Simulation summary

Compound; System; Method; Bader charge of O (mean over 2 atoms 5.1 Å from the defect's centre) [e]
alpha-aluminum oxide; interstitial O complexed with substitutional Ge on the Al site, net charge -1 e; r²SCAN; -1.67